DFT results

When a surface Cu atom (bonded to 9 Cu, and to F of the adsorbate; level with the adsorbate-free surface's top heavy atom; one of 5 alike) beside reacted GeF4 (split into F3Ge (on Cu) and F (on Cu)) on clean Cu(111) surface (adsorbate coverage of 1.14 per nm²) is calculated with PBEsol ΔSCF on r2SCAN+rVV10 geometries (remark: its lab check passed, but had no case like this; other products may be lower), the Cu 2p3/2 core-level binding energy relative to EF (calibrated against one experimental peak) is 932.35 eV and the Cu 2p3/2 core-level shift with respect to the substrate line is -0.46 eV.